crystal & symmetry & case & functional & remark & result \\
\hline
MgZrF₆ (magnesium hexafluorozirconate) & P4/mmm, #123 & under biaxial strain of +2.4% in the (001) plane, other dimensions fixed & OFR2 & - & E(ε) − E(0) 14.09 meV per atom; mean in-plane stress (negative in compression) 5.379 GPa \\
MgHgPb2As4 & I-4 & +1% biaxial strain in the (001) plane, other dimensions held & DFT-PBEsol & - & E(ε) − E(0) 1.747 meV per atom; mean in-plane stress (negative in compression) 0.978 GPa \\
AgGaS2 & P3m1 & -1.5% uniaxial strain along [11-20] & PET-OMat-S (machine-learned potential) & - & E(ε) − E(0) -8.846 meV per atom; σ_uniaxial (tensile > 0) 1.914 GPa \\
Ti3InN & Pm-3m & +2.4% biaxial strain in the (111) plane, other dimensions held & DFT-PBEsol & - & E(ε) − E(0) 17.05 meV per atom; mean in-plane stress (negative in compression) 7.788 GPa \\
TaMo₂B₂ & P4/mbm, #127 & (001) in-plane biaxial strain of +1.6% & HISS & doubtful & E(ε) − E(0) 12.94 meV per atom \\
Cs2PdF3Br & Amm2 & -0.75% biaxial strain in the (001) plane & DFT-PBEsol & - & E(ε) − E(0) 0.368 meV per atom; mean in-plane stress (negative in compression) -0.279 GPa \\
Sr2Nb2O7 & Cmc21 & -2.4% uniaxial strain along [001] & DFT-r2SCAN & - & E(ε) − E(0) 4.215 meV per atom; σ_uniaxial (tensile > 0) -3.991 GPa \\
chalcopyrite CdGeAs2 & I-42d & -1.2% biaxial strain in the (100) plane & DFT-PBEsol & - & E(ε) − E(0) 1.927 meV per atom; mean in-plane stress (negative in compression) -1.013 GPa \\
Sn₄Ge₄SeSTe₆ & Pm, #6 & (001) in-plane biaxial strain of +1% & DFT-r2SCAN & - & E(ε) − E(0) 1.271 meV per atom; mean in-plane stress (negative in compression) 0.725 GPa \\
Sr₃TiAl₂O₉ & P3̄m1, #164 & +3% strain applied along the [0001] axis & CHGNet 0.3.0 (machine-learned potential) & - & E(ε) − E(0) 5.975 meV per atom; σ_uniaxial (tensile > 0) 5.607 GPa \\
Li3N & P6/mmm & +2.4% biaxial strain in the (0001) plane, other dimensions held & PET-OMat-S (machine-learned potential) & - & E(ε) − E(0) 5.968 meV per atom; mean in-plane stress (negative in compression) 3.437 GPa \\
InSH & Pm, #6 & -1% strain applied along the [001] axis & r²SCAN+D3(BJ) & - & E(ε) − E(0) 0.472 meV per atom; σ_uniaxial (tensile > 0) -0.589 GPa \\
Ba₂AgSbO₆ & I4/m, #87 & -2.4% strain applied along the [001] axis & DFT-PBEsol & - & E(ε) − E(0) 1.990 meV per atom; σ_uniaxial (tensile > 0) -1.832 GPa \\
corundum-type Mg4Ta2O9 & P-3c1 & +1% biaxial strain in the (11-20) plane & DFT-PBEsol & - & E(ε) − E(0) 1.715 meV per atom; mean in-plane stress (negative in compression) 2.808 GPa \\
Si & Ia-3 & +2.4% uniaxial strain along [001] & WC & - & E(ε) − E(0) 5.204 meV per atom; σ_uniaxial (tensile > 0) 3.822 GPa \\
Cd2SnPbPAs3 & P1 & +1% biaxial strain in the (001) plane & DFT-PBEsol & - & E(ε) − E(0) 1.009 meV per atom; mean in-plane stress (negative in compression) 0.626 GPa \\
NiWO₄ (nickel tungstate) & P2/c, #13 & +4.5% strain applied along the [010] axis & PET-OMat-S (machine-learned potential) & - & E(ε) − E(0) 11.47 meV per atom; σ_uniaxial (tensile > 0) 7.217 GPa \\
Bi₃SbV₄O₁₆ & P2, #3 & (100) in-plane biaxial strain of -1.6% & PET-OMat-S (machine-learned potential) & - & E(ε) − E(0) 2.439 meV per atom; mean in-plane stress (negative in compression) -1.832 GPa \\
Sr₂TeSeV₄O₁₆ & C2/m, #12 & uniaxial strain ∥ [100]: +1.5%, transverse dimensions constant & DFT-r2SCAN & - & E(ε) − E(0) 0.552 meV per atom; σ_uniaxial (tensile > 0) 1.150 GPa \\
C₁₀H₈Br₂F₂Sb₂Pt & P1̄, #2 & (100) in-plane biaxial strain of +1% & rVV10 & - & E(ε) − E(0) 0.235 meV per atom; mean in-plane stress (negative in compression) 0.277 GPa \\
carbon dioxide phase III & - & (010) in-plane biaxial strain of +0.75% & PET-MAD-S 1.6+D3(BJ) (machine-learned potential) & - & E(ε) − E(0) 0.098 meV per atom; mean in-plane stress (negative in compression) 0.122 GPa \\
Ag3CuSe2 & R32 & -1% biaxial strain in the (11-20) plane & r²SCAN+SOC & - & E(ε) − E(0) 1.141 meV per atom; mean in-plane stress (negative in compression) -0.878 GPa \\
Cu3AgGa2Al2Te8 & C2 & +0.8% biaxial strain in the (001) plane & SevenNet-l3i5 (machine-learned potential) & - & E(ε) − E(0) 0.932 meV per atom; mean in-plane stress (negative in compression) 0.642 GPa \\
In3GaP3Sb & Cm & -3% uniaxial strain along [010] & DFT-PBEsol & - & E(ε) − E(0) 6.078 meV per atom; σ_uniaxial (tensile > 0) -2.473 GPa \\